MoSeTe, 2D sheet | rSCAN (remark: doubtful) | ionization energy: 5.0 eV
SnS₂, 2D sheet | DFT-PBEsol | ionization energy: 6.7 eV
ScAlCl6, sheet, +3% biaxial strain in its plane | DFT-HSE06 | ionization energy: 9.1 eV
CdI₂, 2D sheet | DFT (LDA) | ionization energy: 6.4 eV